We ran PBE+D3(BJ) on trigonal Hf3SnS8 [P-3m1, No. 164] and found that its volume is 21.8 Å³ per atom.
When monoclinic ordered Hf0.5Zr0.5Si [P2_1/m, No. 11] is calculated with PET-OMAD-S (machine-learned potential), the volume is 17.0 Å³ per atom.
We ran PBEsol on HfZr2Ti2N5 [R-3m] (-1% uniaxial strain along [0001]) and found that its volume is 10.7 Å³ per atom.
When rhombohedral Co3Ni2Si10 [R-3m, No. 166] (-3% [1-100] uniaxial strain, lateral dimensions fixed) is calculated with PBEsol, the DOS within ~0.4 eV of E_F is 0.220 states/eV per atom, the strain energy per atom is 11.34 meV per atom and the axial stress under uniaxial loading (tensile positive) is -9.997 GPa.
We ran PET-OMat-S+D3(BJ) (machine-learned potential) on monoclinic AlSc5GaN7 [Cm, No. 8] (remark: without LO-TO splitting) and found that its highest Γ-point phonon frequency is 690 1/cm.
When trigonal Rb2CuSbBr6 [P-3m1, No. 164] is calculated with PBEsol, the formation energy is -1.12 eV per atom.
When an isolated sheet of GeSSe is calculated with r2SCAN, the hole effective mass (harmonic mean over directions) is 0.361 m_0.
We ran PBEsol on an isolated sheet of InS (strained +1.6% along both in-plane axes) and found that its strain energy per atom is 3.153 meV per atom and its mean in-plane stress (σ_xx + σ_yy)/2 (negative in compression) is 1.238 N/m.